BaIn2Po4 [I422] by PET-MAD-S 1.6 (machine-learned potential) -> shear modulus (VRH average) 10.69 GPa, Hill-averaged Young's modulus 27.45 GPa, single-crystal elastic constant C11 30.16 GPa, single-crystal elastic constant C12 14.40 GPa, single-crystal elastic constant C13 15.40 GPa, single-crystal elastic constant C33 41.99 GPa
Zn3CdO8 [R-3] by MACE-MPA-0 (machine-learned potential) -> shear modulus (VRH average) 44.31 GPa, Hill-averaged Young's modulus 119.4 GPa, highest Gamma-point phonon wavenumber of the calculated cell 737.7 cm⁻¹, E_mix (ref. ZnO2 and CdO2, both Pa-3) 14.40 meV atom⁻¹, ν_VRH 0.348, aggregate compressional wave velocity VP 5.850 km/s